Computed values

clean Mo(110) vs. amorphous SiO2 with 4.1 OH/nm², initial uptake of MoO2Br2 after the inhibitor bis(dimethylamino)dimethylsilane (100 Pa; a full layer wherever it stays), gas-phase precursor at a pressure of 10 Pa | transition-state theory on optB88-vdW//r2SCAN+rVV10 (no better than guessing on published processes) (remark: r2SCAN+rVV10 missed its lab check on sticking probabilities; first steps on ideal surfaces, not a film's selectivity; one patch of a glass that a learned potential made; the slab has a lower form; this approach missed its lab check on selectivity; uptake on Mo(110) is rough) | log10 uptake rate on Mo(110) minus log10 uptake rate on SiO2 at 250 °C: 4.8